LiScBi2O6 (R3); revPBE0; calculated band gap 2.46 eV
Hf2TaSe4Te2 (C2/m), applied [010]–[001] shear of +0.75%; HSE06+D3(BJ); calculated band gap 0.00 eV
AgSnCl3 (P1); DFT (PBEsol); calculated band gap 2.61 eV
IrNi5 (P-62m), 8 GPa; PBEsol+DMFT; calculated band gap 0.00 eV